Simulation summary

Formula	Symmetry	Functional	Remark	Enthalpy of formation [eV atom⁻¹]
Hf3Ga5	Pmmm	DFT-PBEsol	-	-0.49
antiperovskite Sc3BPb	-	PET-OMAD-S (machine-learned potential)	-	-0.55
B5PAsSb3	R3m	SCAN+rVV10	doubtful: it includes the strain energy of another functional's geometry	0.23
RuMoVTa	P4mm	optB88-vdW	-	-0.26
Mg4SSe2Te	C2/m	DFT (LDA)	doubtful: it includes the strain energy of another functional's geometry	-1.21
SbSeO	I4/mmm	DFT-PBEsol	-	-0.70
Cd2MgBa3O6	C2	MACE-MPA-0+D3(BJ) (machine-learned potential)	-	-2.21
In3Al3P5As	P3m1	DFT-r2SCAN	-	-0.51